Calculated properties

compound, symmetry, system, functional, substitution energy [eV]
tetragonal MnPdNiAu, "I-4m2, no. 119", "substitutional Zn impurity at the Ni site, 1 out of 8", GGA-PBEsol, -0.99